Calculated properties

crystal & space group & system & theory & remark & result \\
\hline
Pd$_{2}$Si & P$\bar{6}$2m & bound H–vacancy pair, with the vacancy on the Pd site,, the lowest of the inequivalent Pd sites, H next to 2 Pd, including the vacancy's formation, H taken from H2 gas, removed Pd referred to the pure element & RPBE on rescaled r2SCAN geometries & not checked against measurements & solution energy E$_{sol}$ excluding zero-point energy 1.91 eV; solution energy E$_{sol}$ with r²SCAN ZPE 1.95 eV \\
gaseous CF2ClCF2Cl & - & name: 1,2-dichlorotetrafluoroethane & PBE0-D3(BJ)//ωB97X-D3(BJ) & not checked against measurements; DFT may falsely share the charge between the ion's pieces & adiabatic ionization energy (the cation is much stretched) 11.22 eV \\
surface reaction AlH$_{3}$Cl* + TiCl$_{3}$* → TiHCl$_{3}$* + AlH$_{2}$Cl* on the Al-terminated γ-TiAl(110) surface & - & - & rev-vdW-DF2 & this method puts whole depositions too far uphill; a bond is so stretched that an adsorbate may be little more than its pieces & surface reaction energy ΔE, each adsorbate in its own cell -0.28 eV \\
N_O defect in a-Ga-Zn-O (Ga/Zn = 2/1) & - & on a threefold-coordinated O site with Ga (1.81, 1.88 Å) and Zn (1.99 Å) neighbors in the pristine host & HISS & a learned potential made the glass; not checked against measurements, and a related check on crystals missed; a single hole may be bound too weakly; one site in one model & effective U of the defect 1.20 eV \\
(20$\bar{2}$1) twin grain boundary in WC-structured MoP & - & - & PBEsol + Landauer transport & the same calculation in r2SCAN missed its lab check on pure metals' clean boundaries & resistance-area product 1.63 fΩ m²; mean electron reflectivity 51.5 %; specific Landauer conductance (per unit area) 0.3163 ×10¹⁵ S/m² \\
GaP & F$\bar{4}$3m & substitutional Bi on the P site at the (111) intrinsic stacking fault, defect charge 0, its bulk site taken as zero & r2SCAN (VASP) & not checked against measurements & segregation energy E$_{seg}$ (negative if favourable) in locally hexagonal stacking, 0.4 Å from the fault centre on the anion-face side -0.055 eV; E$_{site}$ at d = 2.8 Å from the fault center (cation-face side, hexagonal layer) -0.044 eV; site energy at 3.6 Å from the fault center toward the anion face (cubic stacking) -0.009 eV; site energy ΔE in a cubic stacking environment, 5.9 Å from the centre of the planar defect towards the cation-terminated face 0.000 eV; site energy at 9.9 Å from the fault center toward the anion face (cubic stacking) 0.000 eV \\
the reaction cyclo[C(CCH)CHCHCHCHCH]* → cyclo[C(CCH)CCHCHCHCH]* + H* on Mo(110) precovered with 10.7 O per nm² & - & 1.12 nm² cell & RPBE//rev-vdW-DF2 & the layer rearranges into a higher form than its reference, and a lower one may exist; the layer has a lower arrangement that the search missed & intrinsic activation energy of the surface step, from the adsorbed reactant 1.29 eV \\
CH$_{2}$NH$_{2}$* fragmentation step giving CH$_{2}$* + NH$_{2}$* on an Ru(10$\bar{1}$5) slab & - & - & harmonic transition-state theory on rev-vdW-DF2 & this method missed its lab check on barriers & log10(k$_{f}$/s⁻¹) at 200 °C 2.9; log10(k$_{f}$/s⁻¹) at 300 °C 4.8; log10(k$_{f}$/s⁻¹) at 400 °C 6.1; lg(k$_{rev}$/s⁻¹) at 300 °C, site-normalised, unit coverages -2.0 \\
AlN(10$\bar{1}$0) surface with every topmost Al capped by one NH$_{2}$ and every topmost N by one H & - & C atom (in C4H10Al; bonded to 3 H and C; one of 2 alike) of the adsorbed product of the step N-H* + AlEt3 → N-AlEt2* + C2H6, θ = 1.08 nm⁻² & r2SCAN+rVV10 & the product may have lower forms & C–H bond length 1.09 Å; bonded C–C distance 1.54 Å; vertical offset Δz from the highest non-H atom of the pre-adsorption surface 2.6 Å \\
2H-MoSe2 & P63/mmc & interstitial Al & r2SCAN+rVV10 & - & shortest Al–Se bond length, q = +1 2.56 Å \\
H adsorbed on clean Si(111)-2×2 (adatom and rest-atom structure), 10.4 atoms/nm² & - & removal of one surface atom as SiH2(g), A = 1.53 nm² per surface cell & HSE06//r2SCAN+rVV10 & not checked against measurements; a rebuilt layer, which a real surface needn't reach; an upper bound & ΔE$_{removal}$ at the most favorable site found, with any ligands drawn from the surface 2.73 eV \\
4H-SiC & - & Y incorporated on the Si sublattice (Y$_\text{Si}$), 4H polytype, charge 0, spin 1/2, on the quasi-cubic site of Si, about Cs symmetry, nucleus: C with 4 Si at 1.86 to 1.90 Å, 2.72 Å from the atom with the most spin, mean of 2 alike & DD-PBE0 on HSE06 geometries & - & isotropic ¹³C hyperfine coupling constant 11.4 MHz; dipolar part of the ¹³C hyperfine interaction, (A∥ − A$_{iso}$)/2 6.85 MHz; local spin population from Voronoi analysis 0.059 electrons \\